First-principles data

At the LDA level, a 2D slab of ordered MoSe1.5S0.5 (remark: doubtful) shows a valence band maximum below the vacuum level of 5.85 eV.

At the HSE06 level, a 2D slab of ordered Zr0.5Ti0.5SnS4 (in-plane εxx = εyy = -3%) shows a valence band maximum below the vacuum level of 6.80 eV.